Within r2SCAN+D3, C15 TaV2 in Fd-3m is found to have a spin moment per Ta atom of 0.00 μB and a spin moment per V atom of 0.00 μB.